AlB2-type ZrB2 (P6/mmm), Ru substituting for Zr, 1 in 8 by DFT-LDA => electronic density of states near the Fermi level (within about 0.4 eV) 0.240 states/eV per atom
hexagonal Cu13Zn3 (No. 187) by HISS => electronic density of states near the Fermi level (within about 0.4 eV) 0.197 states/eV per atom
hexagonal HfZrCS (No. 187), neutral interstitial C, 32 atoms per supercell by optB88-vdW => electronic density of states near the Fermi level (within about 0.4 eV) 0.262 states/eV per atom
TaNbPt2Si2 (Pmn21) by DFT (PBEsol) => electronic density of states near the Fermi level (within about 0.4 eV) 0.548 states/eV per atom, ΔH_mix relative to NbPtSi (Pnma) and TaPtSi (Pnma) -2.001 meV atom⁻¹
Ge3Si3C2 (Pmm2), neutral Si vacancy (site 2 of 3), 32-atom cell by rSCAN => electronic density of states near the Fermi level (within about 0.4 eV) 0.138 states/eV per atom
Nb3SiN (Cmcm) by rMS-RPBEl (remark: doubtful: the average over energy may be far from the value at the Fermi level itself, and can even change the other way) => electronic density of states near the Fermi level (within about 0.4 eV) 0.445 states/eV per atom
trigonal Ti3TaAl2N2 (No. 156) by AM05 => electronic density of states near the Fermi level (within about 0.4 eV) 0.426 states/eV per atom
Y3PdIn5 (P31m), neutral In vacancy (12-fold site), 27-atom cell by r2SCAN+SOC => electronic density of states near the Fermi level (within about 0.4 eV) 0.367 states/eV per atom
Zr2PdGe2 (P4/mbm), neutral B interstitial, 30-atom cell by HSE06 hybrid DFT => electronic density of states near the Fermi level (within about 0.4 eV) 0.291 states/eV per atom
tetragonal Mg3ZrIr4 (No. 123) by r2SCAN meta-GGA => electronic density of states near the Fermi level (within about 0.4 eV) 0.366 states/eV per atom
cubic LaPt4Zn (No. 216), neutral N in an interstitial position, 24 atoms per supercell by r2SCAN meta-GGA => electronic density of states near the Fermi level (within about 0.4 eV) 0.405 states/eV per atom
triclinic Ag4Al3 (No. 1), neutral B in an interstitial position, 28 atoms per supercell by DFT (PBEsol) => electronic density of states near the Fermi level (within about 0.4 eV) 0.281 states/eV per atom
PtNb2S6, neutral vacancy on the S sublattice (site 1 of 3) in a sheet, 27 atoms per supercell by DFT (PBEsol) => electronic density of states near the Fermi level (within about 0.4 eV) 0.280 states/eV per atom
tetragonal La2Pt3InGe4 (No. 115), neutral antisite La on the Pt sublattice (4-fold site), 30 atoms per supercell by HSE06 hybrid DFT => electronic density of states near the Fermi level (within about 0.4 eV) 0.314 states/eV per atom
tetragonal BaAg3In4 (No. 123), Cs substituting for Ba, substituted fraction x = 1/4 by HSE06 hybrid DFT => electronic density of states near the Fermi level (within about 0.4 eV) 0.381 states/eV per atom
NiZnAs (F-43m), Pd substituting for Ni, 1 in 8 by SCAN => electronic density of states near the Fermi level (within about 0.4 eV) 0.381 states/eV per atom
tetragonal ZrGaSe (No. 129), S substituting for Se, substituted fraction x = 1/8 by SCAN => electronic density of states near the Fermi level (within about 0.4 eV) 0.475 states/eV per atom
tetragonal Ag3Al5 (No. 99), Cd substituting for Al (site 5 of 5), substituted fraction x = 1/20 by r2SCAN+rVV10 => electronic density of states near the Fermi level (within about 0.4 eV) 0.261 states/eV per atom
MnFe8Pt2Pd (Pm) by r2SCAN meta-GGA (remark: not the ground state) => electronic density of states near the Fermi level (within about 0.4 eV) 0.757 states/eV per atom, spin polarization ratio near the Fermi energy -60.50 %, maximum site-projected spin moment 3.570 μB
Au6Si (P4/mmm) by HSE06 hybrid DFT => electronic density of states near the Fermi level (within about 0.4 eV) 0.271 states/eV per atom
tetragonal MgLa2Cu3Zn4 (No. 115) by OFR2 => electronic density of states near the Fermi level (within about 0.4 eV) 0.726 states/eV per atom
tetragonal LaNiGe3 (No. 107), Sb substituting for Ge (5-fold site), substituted fraction x = 1/15 by optB86b-vdW => electronic density of states near the Fermi level (within about 0.4 eV) 0.314 states/eV per atom
trigonal Al4GaB7P12 (No. 156), pair arrangement: intermediate by DFT (PBEsol) => electronic density of states near the Fermi level (within about 0.4 eV) 0.054 states/eV per atom
L21 Ni2CuSn by SCAN+rVV10 => electronic density of states near the Fermi level (within about 0.4 eV) 0.568 states/eV per atom
Zr2RuGe2 (P4/mbm), neutral Ru vacancy, 30-atom cell by r2SCAN meta-GGA => electronic density of states near the Fermi level (within about 0.4 eV) 0.380 states/eV per atom
Y6Co2Zn (Immm), Hf substituting for Y (13-fold site), 1 in 24 by HSE06 hybrid DFT => electronic density of states near the Fermi level (within about 0.4 eV) 0.722 states/eV per atom
rhombohedral Pt2BiSe3 (No. 166) by r2SCAN+D3(BJ) => electronic density of states near the Fermi level (within about 0.4 eV) 0.428 states/eV per atom
tetragonal Sr2PdIn2Sn4 (No. 139), neutral antisite In on the Sn sublattice, 36 atoms per supercell by DFT-LDA => electronic density of states near the Fermi level (within about 0.4 eV) 0.483 states/eV per atom
AlB2-type molybdenum diboride, Pd substituting for Mo, 6.25% Pd doping by r2SCAN meta-GGA => electronic density of states near the Fermi level (within about 0.4 eV) 0.428 states/eV per atom
ScHfRhZn (F-43m), Ni substituting for Rh, 1 in 8 by HISS => electronic density of states near the Fermi level (within about 0.4 eV) 0.391 states/eV per atom
tetragonal Ca2Rh (No. 140), neutral vacancy on the Ca sublattice, 24 atoms per supercell by r2SCAN meta-GGA => electronic density of states near the Fermi level (within about 0.4 eV) 0.573 states/eV per atom
Ba2YAg3Bi4 (P-4m2), neutral Ag vacancy (5-fold site), 30-atom cell by r2SCAN meta-GGA => electronic density of states near the Fermi level (within about 0.4 eV) 0.359 states/eV per atom